{"compound": "scheelite-type ScVO4", "space_group": "I41/a", "system": "Ta substituting for V, 1 in 8", "method": "r²SCAN", "ΔE_sub [eV]": -1.62}
{"compound": "CsCl-type VRu", "system": "potassium-on-vanadium substitution (K_V), 1 in 16", "method": "r²SCAN", "ΔE_sub [eV]": 5.14}
{"compound": "TiNb2WC2", "space_group": "Pm", "system": "Si substituting for C (next to 5 Nb and 1 Ti), 1 in 8", "method": "r²SCAN", "ΔE_sub [eV]": 3.50}
{"compound": "ordered Zr₀.₂₅Ti₀.₇₅V₂", "space_group": "P3m1", "system": "iron-on-vanadium substitution (Fe_V) (site 1 of 4), 1 in 24", "method": "GGA-PBEsol", "ΔE_sub [eV]": -1.28}
{"compound": "Nb2GaC MAX phase", "space_group": "P63/mmc", "system": "Zr substituting for Nb, 1 in 16", "method": "BEEF-vdW", "remark": "doubtful: it includes the strain energy of another functional's geometry", "ΔE_sub [eV]": -0.40}
{"compound": "W2TiMoS8", "space_group": "Pmm2", "system": "P substituting for S (next to 2 Mo and 1 W), 1 in 32", "method": "HSE06+D3(BJ)", "remark": "doubtful: it includes the strain energy of another functional's geometry", "ΔE_sub [eV]": 2.14}
{"compound": "V₆Cr₇", "space_group": "R3̄m", "system": "molybdenum-on-vanadium substitution (Mo_V) (15-fold site), 1 in 24", "method": "SevenNet-0 (machine-learned potential)", "ΔE_sub [eV]": -0.25}
{"compound": "AlB2-type TiB2", "space_group": "P6/mmm", "system": "Ir substituting for Ti, 1 in 8", "method": "GGA-PBEsol", "ΔE_sub [eV]": 4.72}
{"compound": "ZnSiPAs", "space_group": "I212121", "system": "Te substituting for P, 1 in 8", "method": "r²SCAN", "ΔE_sub [eV]": 1.80}
{"compound": "NiAgCu2", "space_group": "P4/mmm", "system": "Au substituting for Ni, 1 in 8", "method": "AM05", "remark": "doubtful: it includes the strain energy of another functional's geometry", "ΔE_sub [eV]": -0.20}
{"compound": "Sr6PtNi", "space_group": "P-31c", "system": "Ir substituting for Pt, 1 in 4", "method": "r2SCAN+rVV10", "ΔE_sub [eV]": 1.59}
{"compound": "Zr₅Te₆", "space_group": "P3̄m1", "system": "sulfur-on-tellurium substitution (STe) (site 3 of 3), 1 in 18", "method": "r²SCAN", "ΔE_sub [eV]": -0.91}
{"compound": "In4GaN5", "space_group": "R3m", "system": "O substituting for N (site 5 of 5), 1 in 15", "method": "rev-vdW-DF2", "remark": "doubtful: it includes the strain energy of another functional's geometry", "ΔE_sub [eV]": -2.45}
{"compound": "infinite-layer SrCuO₂", "system": "magnesium-on-strontium substitution (MgSr), 1 in 8", "method": "r²SCAN", "ΔE_sub [eV]": 1.98}
{"compound": "D022 vanadium trialuminide", "space_group": "I4/mmm", "system": "cobalt-on-vanadium substitution (Co_V), 1 in 9", "method": "r²SCAN", "ΔE_sub [eV]": 1.14}
{"compound": "ordered inverse spinel zinc orthotitanate", "system": "selenium-on-oxygen substitution (SeO) (next to 1 Ti and 3 Zn), 1 in 16", "method": "LDA", "remark": "doubtful: it includes the strain energy of another functional's geometry", "ΔE_sub [eV]": 4.09}
{"compound": "Fe3Ge", "space_group": "Pm-3m", "system": "Zn substituting for Ge, 1 in 8", "method": "MACE-MPA-0 (machine-learned potential)", "ΔE_sub [eV]": 0.48}
{"compound": "Nb₆VPd", "space_group": "I4/mmm", "system": "tantalum-on-vanadium substitution (Ta_V), 1 in 4", "method": "r²SCAN", "ΔE_sub [eV]": -0.18}
{"compound": "Zr₂Ni₂Au", "space_group": "P4/mbm", "system": "tungsten-on-zirconium substitution (WZr), 1 in 12", "method": "PET-MAD-S 1.6 (machine-learned potential)", "ΔE_sub [eV]": 2.22}
{"compound": "BeZnSi₂As₄", "space_group": "I4̄", "system": "mercury-on-zinc substitution (HgZn), 1 in 4", "method": "GGA-PBEsol", "ΔE_sub [eV]": 0.93}
{"compound": "AgCuCdSiS₄", "space_group": "I4̄", "system": "gold-on-cadmium substitution (AuCd), 1 in 4", "method": "GGA-PBEsol", "ΔE_sub [eV]": 1.63}
{"compound": "cubic Laves phase NbCo₂", "system": "silicon-on-cobalt substitution (SiCo), 1 in 16", "method": "r2SCAN-L", "remark": "doubtful: it includes the strain energy of another functional's geometry", "ΔE_sub [eV]": -1.78}
{"compound": "TiTa₆Nb₂", "space_group": "P3̄m1", "system": "manganese-on-niobium substitution (MnNb), 1 in 8", "method": "MACE-MPA-0 (machine-learned potential)", "ΔE_sub [eV]": -0.15}
{"compound": "Ti₆IrPd", "space_group": "Pm3̄", "system": "silver-on-iridium substitution (AgIr), 1 in 4", "method": "GGA-PBEsol", "ΔE_sub [eV]": 1.97}
{"compound": "InSnBi", "space_group": "F4̄3m", "system": "mercury-on-indium substitution (HgIn), 1 in 8", "method": "GGA-PBEsol", "ΔE_sub [eV]": -0.06}
{"compound": "FeGa", "space_group": "R3̄m", "system": "lithium-on-iron substitution (LiFe) (site 1 of 3), 1 in 13", "method": "GGA-PBEsol", "ΔE_sub [eV]": 0.47}
{"compound": "CaY₂Se₄", "space_group": "Imma", "system": "phosphorus-on-selenium substitution (PSe) (4-fold site), 1 in 32", "method": "r²SCAN", "ΔE_sub [eV]": 2.80}
{"compound": "Pt₇Al", "space_group": "Fm3̄m", "system": "mercury-on-aluminum substitution (HgAl), 1 in 4", "method": "HSE", "ΔE_sub [eV]": 2.57}
{"compound": "Hg₇Se₃Te₄", "space_group": "Cm", "system": "gallium-on-mercury substitution (GaHg) (site 6 of 7), 1 in 21", "method": "PET-MAD-S 1.6+D3(BJ) (machine-learned potential)", "ΔE_sub [eV]": -0.61}
{"compound": "Pt₂Te₃", "space_group": "C2/m", "system": "zinc-on-platinum substitution (ZnPt) (next to 6 Te), 1 in 12", "method": "SevenNet-l3i5 (machine-learned potential)", "ΔE_sub [eV]": 0.81}
{"compound": "LaYRu2Si2", "space_group": "P4mm", "system": "Ti substituting for Y, 1 in 4", "method": "r²SCAN", "remark": "doubtful: it includes the strain energy of another functional's geometry", "ΔE_sub [eV]": 0.93}
{"compound": "Mg₂Pt₉Sb", "space_group": "P4/mmm", "system": "cadmium-on-magnesium substitution (CdMg), 1 in 8", "method": "AM05", "remark": "doubtful: it includes the strain energy of another functional's geometry", "ΔE_sub [eV]": 1.63}